rhombohedral AgBiSe2 (R-3m) by r2SCAN => elastic constant (C11) 97.9 GPa, elastic constant (C12) 47.4 GPa, elastic constant (C13) 47.3 GPa, elastic constant (C33) 75.8 GPa, elastic constant (C44) 17.2 GPa, elastic constant (C14) 3.1 GPa
ScZnGe2 (I4/mmm) by r2SCAN => elastic constant (C11) 168 GPa, elastic constant (C12) 48.6 GPa, elastic constant (C13) 62.1 GPa, elastic constant (C33) 111 GPa, elastic constant (C44) 45.0 GPa, elastic constant (C66) 62.0 GPa
Sn(PF6)F (P1) by r2SCAN+rVV10 => elastic constant (C24) -10.0 GPa, elastic constant (C25) 2.8 GPa, elastic constant (C26) 2.2 GPa, elastic constant (C34) -3.8 GPa, elastic constant (C35) -3.4 GPa, elastic constant (C36) 2.5 GPa
BaCaRu2Si2 (P4mm) by r2SCAN => elastic constant (C11) 150 GPa, elastic constant (C12) 46.1 GPa, elastic constant (C13) 21.0 GPa, elastic constant (C33) 18.9 GPa, elastic constant (C44) 20.5 GPa, elastic constant (C66) 76.1 GPa
Sc3Ga5 (Pnma) by r2SCAN => elastic constant (C44) 49.9 GPa, elastic constant (C55) 39.8 GPa, elastic constant (C66) 38.4 GPa
LaY4Sc (C2/m) by r2SCAN => elastic constant (C46) -1.8 GPa
Rb2ScSi4O10F (I4/m) by r2SCAN => elastic constant (C16) 1.3 GPa
La3AgAu (Cmcm) by r2SCAN => elastic constant (C11) 74.0 GPa, elastic constant (C12) 32.4 GPa, elastic constant (C13) 35.8 GPa, elastic constant (C22) 59.4 GPa, elastic constant (C23) 32.4 GPa, elastic constant (C33) 74.0 GPa